YCrNbO6 (space group Pc) / r2SCAN+U / formation energy -3.0 eV/atom
AgFeF5 (space group C2/c) / r2SCAN+U / formation energy -2.1 eV/atom
intermetallic Mn2CuBe7Al2 (space group R-3m) / r²SCAN / formation energy -0.2 eV/atom
BaWCu2 (space group R-3m) / r²SCAN / formation energy 0.4 eV/atom
Sr4CoN3 (space group P-6m2) / r²SCAN / formation energy -0.5 eV/atom
BaAu2NbS4 (space group Cm) / r²SCAN / formation energy -1.1 eV/atom
CoScZrO5 (space group P-1) / r2SCAN+U / formation energy -3.0 eV/atom
intermetallic VBe12 (space group I4/mmm) / r²SCAN / formation energy -0.1 eV/atom